DFT results

Task: estimate the r2SCAN+rVV10 result for the reaction [C4H9S]* + HfCp2Me2 → Me* + [C4H9S]Hf(C5H5)2Me (HfCp2Me2 = bis(cyclopentadienyl)dimethylhafnium) at a full inhibitor layer of butanethiol (bound by BuSH → C4H9S* + ½ H2; 5.7 per nm²) on bare Ru(0001) slab (simulation cell cross-section 1.57 nm²) (remark: not checked against measurements; an inhibitor lifts off the surface, over an unknown barrier; from a constrained structure, not a true saddle).
Answer: transition-state energy relative to the separated reactants 6.12 eV and ΔE‡ (from the adsorbed state) 6.68 eV